## Au3In (space group P63/mmc, hexagonal)
r2SCAN+rVV10 results
magnetic moment per atom: 0.0 μB per atom